When rhombohedral Pt$_3$Cu$_4$ (R-3, no. 148) is calculated with DFT (r2SCAN), the states at the Fermi level per eV per atom of its element (Pt 5d) is 0.80 and the states at the Fermi level per eV per atom of its element (Cu 3d) is 0.33.

We ran DFT (r2SCAN) on orthorhombic Ca$_6$Au$_5$In (Cmmm, no. 65) and found that its states at the Fermi level per eV per atom of its element (Ca 3d) is 0.55, its states at the Fermi level per eV per atom of its element (Au 5d) is 0.055, its states at the Fermi level per eV per atom of its element (In 5s) is 0.024 and its states at the Fermi level per eV per atom of its element (In 5p) is 1.11.

When Pd7As2Se2 (C2/m) is calculated with DFT (r2SCAN), the states at the Fermi level per eV per atom of its element (Pd 4d) is 0.28, the states at the Fermi level per eV per atom of its element (As 4s) is 0.068, the states at the Fermi level per eV per atom of its element (As 4p) is 0.33 and the states at the Fermi level per eV per atom of its element (Se 4p) is 0.46.

When hexagonal RuSn$_6$Bi$_2$ (P-62m, no. 189) is calculated with r2SCAN+rVV10, the states at the Fermi level per eV per atom of its element (Ru 4d) is 0.65, the states at the Fermi level per eV per atom of its element (Sn 5s) is 0.10, the states at the Fermi level per eV per atom of its element (Sn 5p) is 0.35, the states at the Fermi level per eV per atom of its element (Bi 6s) is 0.058 and the states at the Fermi level per eV per atom of its element (Bi 6p) is 0.36.